First-principles data

At the PBEsol level, tetragonal Ca-Ag-In compound Ca₃Ag₂In (space group P4/mmm) shows a Young's modulus E in the Hill approximation of 54.94 GPa, a single-crystal elastic constant C13 of 33.58 GPa, a single-crystal elastic constant C33 of 58.61 GPa and a single-crystal elastic constant C44 of 30.16 GPa. At the PBEsol level, tetragonal V-Mn-Fe compound V₅MnFe₄ (space group P4/mmm) shows a Young's modulus E in the Hill approximation of 206.6 GPa, a single-crystal elastic constant C11 of 340.9 GPa, a single-crystal elastic constant C12 of 189.1 GPa, a single-crystal elastic constant C13 of 199.3 GPa, a single-crystal elastic constant C33 of 319.3 GPa and a single-crystal elastic constant C44 of 81.47 GPa. According to PBEsol, tetragonal Mn-Cd-Ni compound MnCdNi₂ (space group I4/mmm) has a Young's modulus E in the Hill approximation of 163.5 GPa, a maximum zone-centre phonon frequency ω_max of the modelled cell of 252.3 1/cm, a Poisson's ratio (Voigt–Reuss–Hill average) of 0.324, a longitudinal sound speed in the polycrystalline material of 5.101 km s⁻¹, an isotropic aggregate V_S of 2.601 km s⁻¹ and a θ_D^el of 369.4 K. According to AM05, tetragonal Rb₂MgH₄ (rubidium magnesium hydride) (space group I4/mmm) has a Young's modulus E in the Hill approximation of 40.56 GPa, a single-crystal elastic constant C11 of 45.52 GPa, a single-crystal elastic constant C12 of 13.15 GPa and a single-crystal elastic constant C33 of 35.91 GPa. At the PBEsol level, tetragonal BaPb₃S₄ (barium lead sulfide) (space group P4/mmm) (remark: doubtful: the cell is unstable against strain in DFT) shows a Young's modulus E in the Hill approximation of 55.20 GPa and a Poisson's ratio (Voigt–Reuss–Hill average) of 0.334. According to PBEsol, TiFeSi2 (space group Fm-3m) (on the lattice of MnFeSi2) (remark: doubtful) has a Young's modulus E in the Hill approximation of 73.72 GPa, an isotropic aggregate V_S of 1.984 km s⁻¹ and a θ_D^el of 309.1 K. At the PBEsol level, orthorhombic Ta-Fe-Ir-Ni compound TaFeIrNi (space group Pmmm) shows a Young's modulus E in the Hill approximation of 353.8 GPa, a Poisson's ratio (Voigt–Reuss–Hill average) of 0.280, a longitudinal sound speed in the polycrystalline material of 5.386 km s⁻¹, an isotropic aggregate V_S of 2.978 km s⁻¹ and a θ_D^el of 420.2 K. At the PBEsol level, hexagonal MnWP₂ (manganese tungsten phosphide) (space group P6₃/mmc) shows a Young's modulus E in the Hill approximation of 337.0 GPa, a single-crystal elastic constant C11 of 330.3 GPa, a single-crystal elastic constant C12 of 116.0 GPa, a single-crystal elastic constant C13 of 157.0 GPa, a single-crystal elastic constant C33 of 383.5 GPa and a single-crystal elastic constant C44 of 205.7 GPa.